{"compound": "bare non-crystalline InGaZnO4", "system": "surface Ga atom (bonded to 3 O, and to N of the adsorbate; 1.9 Å below the adsorbate-free surface's top heavy atom) beside reacted Ti(NMe2)4 (split into C6H18N3Ti (on O and Zn) and C2H6N (on Ga)), coverage 0.86 × 10¹⁴ cm⁻²", "method": "r2SCAN+rVV10", "remark": "one small patch, and a learned potential made the glass; other products may be lower", "smallest bonded Ga–O distance [Å]": 1.82, "maximum Ga–O bond length [Å]": 1.88, "substrate–adsorbate bond distance d(Ga–N) [Å]": 1.84}